Computed values

MoPtSi (#62); WC; density of states within about 0.4 eV of the Fermi level 0.659 states/eV per atom
Hf4PdCu (#65); MS-PBEl; density of states within about 0.4 eV of the Fermi level 0.617 states/eV per atom